Simulation summary

When ZnScAlS₄ [Imma, orthorhombic] is calculated with r2SCAN meta-GGA (remark: without LO-TO splitting), the top zone-centre optical mode is 406 cm⁻¹. When Ca4Ti3O10 [Pbca] is calculated with HSE06 hybrid DFT, the high-frequency dielectric constant is 4.59, the RI is 2.14, the birefringence Δn is 0.018, the optical reflectivity at photon energies below E_g is 0.132 and the electronic polarizability volume is 25.8 Å³ per formula unit. When Dy₅Sb₃ [P6₃/mcm, hexagonal] is calculated with r²SCAN+rVV10 (remark: 4f levels left out), the theoretical E_gap is 0.00 eV. We ran r2SCAN meta-GGA on La₅AsTe₄ [I4/mmm, tetragonal] and found that its electron-phonon resistivity at 300 K is 33.0 μΩ-cm.